Computed values

Calculations on hexagonal Be1 Rb1 Sb1 [P63/mmc] with PET-OMAD-S (machine-learned potential) yield an average volume per atom of 29 Å³ per atom.
Calculations on orthorhombic Mo1 O12 W3 [Pmm2] ((010) plane strained biaxially by +0.5%) with r²SCAN yield a calculated VBM–CBM gap of 0.7 eV.
With CAM-B3LYP, we obtain for monoclinic Co7 Li4 O16 [P21] an average volume per atom of 10 Å³ per atom.
With r²SCAN, we obtain for Sc4Fe2O [I4/mmm] (on the lattice of Sc4Ga2O) an average DOS within approximately ±0.2 eV of the Fermi level of 0.831 states/eV per atom, a spin polarization ratio near the Fermi energy of -21.88 % and a largest local magnetic moment (spin contribution) of 2.792 μ_B.
With WC, we obtain for C15 uranium dialuminide (+0.8% axial strain in the [001] direction) an average DOS within approximately ±0.2 eV of the Fermi level of 1.744 states/eV per atom, a spin polarization ratio near the Fermi energy of 33.96 % and a largest local magnetic moment (spin contribution) of 1.926 μ_B.
With PBEsol, we obtain for tetragonal Ge2 In2 N1 Y2 [I4/mmm] a calculated VBM–CBM gap of 0.0 eV.
Calculations on monoclinic Ni1 S4 Zr2 [Cm] (-1.5% axial strain in the [010] direction) with SevenNet-0 (machine-learned potential) yield a strain energy per atom of 1.186 meV per atom and a σ (uniaxial, tension positive) of -1.306 GPa.
With PET-OMAD-S (machine-learned potential), we obtain for Ca2MgTl4Al2 [P-1] an average volume per atom of 25 Å³ per atom.